{"formula": "amorphous form of InGaZnO4", "case": "O atom (neighbours Ga at 1.85 Å (which has 3 O), Ga at 1.89 Å (4 O), In at 2.13 Å (6 O); 3.24 Å from the defect) at an O vacancy (charge +1; the missing O was bonded to 2 Ga and 1 Zn; nearest metals Ga at 2.3 Å, Zn at 2.7 Å, Ga at 3.2 Å, Ga at 3.3 Å and Zn at 3.5 Å)", "xc": "LAK on r2SCAN geometries", "remark": "not checked against measurements; a learned potential made the glass; this form is never the stable one in HSE06", "isotropic hyperfine interaction constant of the ¹⁷O nucleus [MHz]": -48.8, "smallest-magnitude principal value of the ¹⁷O hyperfine tensor [MHz]": -38.3, "¹⁷O hyperfine tensor eigenvalue of second-largest magnitude [MHz]": -38.6, "largest-magnitude principal component of the oxygen-17 hyperfine interaction [MHz]": -69.5}